First-principles data

crystal; space group; system; functional; remark; electron effective mass [m_e]
tetragonal NaBiSn2O6; P4/mmm; -; r2SCAN+rVV10; -; 0.48
rhombohedral Al6MoO12; R-3; -; LDA; doubtful; 5.94
Al8PAs3Sb4; C2; -0.75% uniaxial strain along [010]; PBEsol; doubtful; 0.32
rhombohedral GdOH; R-3m; -; r2SCAN+SOC; -; 0.71
monoclinic RbAuH2S2; Pm; -; PBEsol; -; 0.23
NiSeBr; C2/m; on the lattice of PdSeBr; rev-vdW-DF2; doubtful: the gap is so narrow that the bands may be inverted; 0.71
monoclinic Ge2HfCl7F; Cm; -; HSE06; -; 0.65
trigonal CsCuGeF6; P312; -; PBEsol; -; 0.66
monoclinic CaGe4O9; C2; -; HSE06; -; 0.36
monoclinic GaAl5P4As2; Cm; (001) in-plane biaxial strain of -2%; r2SCAN; doubtful; 0.39
monoclinic YCuSn2S4; P2/m; -; r2SCAN; -; 0.58
cubic RbPbRhF6; F-43m; at a pressure of 4 GPa; r2SCAN; -; 1.05
monoclinic B2S2O9; C2; (001) in-plane biaxial strain of +1%; rev-vdW-DF2; -; 0.68
triclinic C14H10N4O4; P-1; at a pressure of 1.5 GPa; rVV10; -; 3.04
monoclinic C2H2N6O4; P21/c; -; r2SCAN+D3(BJ); doubtful; 8.78
rhombohedral ZnCN2; R-3m; -; PBEsol; -; 0.69
triclinic C22H18O2; P-1; at a pressure of 0.5 GPa; PBEsol+D3(BJ); doubtful; 8.70
Pb3CdS3Se; R3m; -; r2SCAN; -; 0.27
monoclinic CuAgAl2S2Te2; C2; P1-ordered, unlike-pair fraction 50%; r2SCAN; -; 0.21
Sr6TeS4Se; C2/m; -; PBEsol; doubtful; 0.40
tetragonal AgScSe2; P42/m; -; r2SCAN; -; 1.28
trigonal Hf3Br2Cl4; P3m1; (0001) in-plane biaxial strain of -0.75%; rev-vdW-DF2; -; 0.54
rhombohedral Ca3In4O9; R32; -; r2SCAN; -; 0.33
trigonal Rb3Na3Cd6AsP5; P31m; -; PBEsol; doubtful: the gap is so narrow that the bands may be inverted; 0.04
cubic SrCaY4O8; F-43m; -; PBEsol; -; 0.44
2H-YCuO2; P63/mmc; +1.2% biaxial strain in the (10-10) plane; HSE06; -; 0.78
trigonal CsGeO6Cl; P312; uniaxial strain ∥ [11-20]: +1.6%; r2SCAN+D3(BJ); -; 0.71
trigonal InGa7Se7S; P3m1; -; r2SCAN+D3(BJ); -; 0.16
monoclinic RbInI4O12; C2; (001) in-plane biaxial strain of +1%; PBEsol; -; 1.67
BiSbS3; -; 2D sheet; r2SCAN+rVV10; -; 0.18
Mg2SnSiN4; I-42m; at 4.5 GPa; EV93; -; 0.27
Pb5GeO8; P-1; -; r2SCAN+rVV10; doubtful; 1.36